Computed values

[TASK] CsMg3ZnBiAs2 (No. 25): computed E_gap = 1.4 eV
[DFT-PBEsol] Sc2Hf6AsP3 (No. 38): E_form = -1.0 eV atom⁻¹
[SevenNet-l3i5 (machine-learned potential)] W3Mo2 (No. 69), uniaxially strained by -0.75% along [001]: ΔE vs. the undeformed cell = 0.587 meV atom⁻¹, tension-positive uniaxial stress = -1.548 GPa
[PET-OMAD-S (machine-learned potential)] Cu2Ge3 (No. 194): elastic stiffness constant C44 = 26.20 GPa, Poisson's ratio ν_H in the Hill approximation = 0.361, v_L (polycrystal) = 4.418 km/s, v_t (polycrystal) = 2.062 km/s, θ_D from the mean sound velocity = 274.7 K
[DFT-r2SCAN] Ca2Ti2O5 (Pmmm): calculated density = 3.742 g/cc, avg. NN distance r_NN = 2.070 Å, lattice parameter a = 3.753 Å, unit-cell edge length b = 3.894 Å, c = 7.770 Å, average Ca-site bond length (10 nearest neighbors) = 2.699 Å
[DFT-r2SCAN] In5GaS8 (No. 82): atomic volume = 23 Å³ per atom
[SevenNet-l3i5 (machine-learned potential)] Mg2HgZnTe4 (No. 6): atomic volume = 34 Å³ per atom
[DFT-r2SCAN] LuTaSe4 (P2/c), +1.8% shear strain between [001] and [010]: avg. NN distance r_NN = 2.560 Å, shortest Ta–neighbor distance in the first coordination shell = 2.428 Å, longest Ta bond length in the first coordination shell = 2.666 Å
[DFT-HSE06] Ag2Cu5 (No. 139), optimized from an Immm cell: atomic volume = 14 Å³ per atom
[HSE06+D3] WCl3Br (No. 12), at 1.5 GPa: atomic volume = 24 Å³ per atom
[SevenNet-l3i5 (machine-learned potential)] Mg5HgSe3Te3 (P3m1) (remark: without LO-TO splitting): highest-frequency Γ mode without LO–TO splitting = 282 cm-1
[DFT-r2SCAN] Ta3W2Ni (No. 65): electronic density of states near the Fermi level (within about 0.2 eV) = 0.848 states/eV per atom